{"compound": "Al2Sc", "space_group": "Fd-3m, cubic", "system": "point defect O_i", "method": "r²SCAN + defect scattering theory", "remark": "not checked against measurements", "residual resistivity in the dilute limit [μΩ cm per at.%]": 25.0}
{"compound": "amorphous-phase HfO2, θ(F) = 6.7 nm⁻²", "system": "reaction Hf(HCOO)4* → Hf vacancy + Hf(HCOO)4(g) at a top Hf atom (originally bonded to 5 F and 1 O), 1.19 nm² cell", "method": "HSE06-D3(BJ)//r²SCAN+rVV10", "remark": "not checked against measurements; a state may be metastable; one patch of a glass that a learned potential made; the surface is metastable, as it has a lower form", "desorption energy of the etch product [eV]": 5.30}
{"compound": "wurtzite AlN", "system": "(0001) film at -1% biaxial strain", "method": "r2SCAN meta-GGA", "remark": "the same calculation in r2SCAN+rVV10 missed its lab check", "optical permittivity perpendicular to c": 4.15, "optical permittivity along c": 4.36}
{"compound": "NH adsorbed on Mo(111)", "method": "rev-vdW-DF2", "shortest bond from adsorbate N to surface Mo [Å]": 2.08, "N-H bond length within the adsorbate [Å]": 1.03}
{"compound": "InGaZnO4 quenched into the amorphous state at 3 K ps⁻¹", "system": "O atom (bonded to 1 In, 1 Ga and 1 Zn; 3.72 Å from the defect) at an O vacancy holding two H (charge +2; as one H on metal and a hydroxyl; the missing O was bonded to 1 In, 1 Ga and 2 Zn; nearest metals Ga at 1.9 Å, Zn at 2.1 Å, Zn at 2.5 Å, In at 2.6 Å and Ga at 3.5 Å)", "method": "HSE06 on r²SCAN geometries", "remark": "such values missed their lab check; a learned potential made the glass; includes a lasting rearrangement of the glass", "quadrupole coupling C_Q of ¹⁷O [MHz]": 4.52}
{"compound": "β-Si3N4(0001) termination carrying 6.0 NH2 + 6.0 NH per nm²", "system": "Cl atom (bonded to Al; one of 3 alike) of intact adsorbed AlCl3, coverage 0.67 per nm²", "method": "r²SCAN ΔSCF on r²SCAN+rVV10 geometries", "remark": "not checked against measurements", "core-level Cl 2p3/2 binding-energy shift (relative to Cl bonded to Al in gaseous AlCl3) [eV]": -3.23, "initial-state part of the Cl 2p3/2 shift (relative to Cl bonded to Al in gaseous AlCl3) [eV]": -2.19, "final-state (screening) part of the Cl 2p3/2 shift (relative to Cl bonded to Al in gaseous AlCl3) [eV]": -1.04}
{"compound": "reaction Co(Me-amd)* → Co(CH3NC(CH2)NCH3)* + H* on Si-terminated CoSi2(111)", "system": "Me-amd: N,N'-dimethylacetamidinate", "method": "harmonic transition-state theory on r²SCAN+rVV10//rev-vdW-DF2", "remark": "the same calculation in rev-vdW-DF2 missed its lab check on barriers", "log10 of the forward rate constant in s⁻¹ (200 °C)": -2.0, "log10 of the forward rate constant in s⁻¹ (300 °C)": 0.3, "log10 of the forward rate constant in s⁻¹ (400 °C)": 2.0, "log10 of the backward rate constant in s⁻¹ (300 °C, per site at unit coverages)": 6.0}
{"compound": "oxygen interstitial (O_i) in a-In-Ga-Zn-O with In:Ga:Zn = 3:1:1", "system": "charge -2, as an oxide ion, with O bonded to In at 2.13 Å, In at 2.16 Å, In at 2.18 Å, In at 2.31 Å", "method": "r2SCAN meta-GGA", "remark": "a learned potential made the glass", "highest harmonic wavenumber of the defect's atoms, with the host held [cm-1]": 509, "Bader charge of that O [e]": -1.30}
{"compound": "gas-phase formation of SiH(CH3)2(OCH3) and CH4 from SiH(CH3)3 and CH3OH by protonolysis", "method": "PBE0-D3(BJ)//ωB97X-D3(BJ)", "remark": "the same calculation in ωB97M-V missed its lab check on activation energies", "activation enthalpy at 298 K (from separated reactants, singlet path) [kJ/mol]": 165.6}
{"compound": "5-layer stack of BN in Ab Bc Cb Ba Ac stacking", "system": "sites lettered from the bottom, anions in capitals", "method": "optB86b-vdW", "remark": "not checked against measurements", "valence band maximum relative to the vacuum above [eV]": -5.575, "conduction band minimum relative to the vacuum above [eV]": -1.551}
{"compound": "wurtzite Al0.75Sc0.25N:Si with 6.25% cation-site substitution and 2.08% of cation sites vacant for charge compensation", "system": "(0001) film at -3% biaxial strain, one quasi-random Al32Sc12Si3N48 cell, single domain", "method": "DFT (PBEsol)", "remark": "not checked against measurements", "elastic constant C11 [GPa]": 331, "elastic constant C12 [GPa]": 167, "elastic constant C13 [GPa]": 122, "elastic constant C33 [GPa]": 291, "elastic constant C44 [GPa]": 73}
{"compound": "an adlayer of atomic F on Ni/Si-terminated NiSi(010) (axes b < a < c)", "system": "1.16 nm² cell", "method": "r²SCAN+rVV10//rev-vdW-DF2", "remark": "not checked against measurements; the surface itself rearranges", "mean formation energy per adsorbate (10.4 per nm², against F2(g)) [eV]": -4.17}